We ran r2SCAN+rVV10 on the reaction P(SiH3)3(g) + Cl* → P(SiH3)2* + SiH3Cl(g) (exchange with a surface group; the two bonds swap partners) at a surface Ge atom on chlorine-terminated Ge(111) surface (A = 1.25 nm² per surface cell) and found that its interatomic distance of the newly created P-Ge bond in the reaction product is 2.34 angstrom.